Simulation summary

We ran rSCAN on AlIn (space group R-3m) (remark: doubtful: the k-mesh, or the interpolation on it, may be too coarse) and found that its density of states within about 0.4 eV of the Fermi level is 0.305 states/eV per atom.
When AlCu(10-11) (space group R-3m, no. 166) (7.2 Å thick film) is calculated with r2SCAN, the work function is 4.38 eV.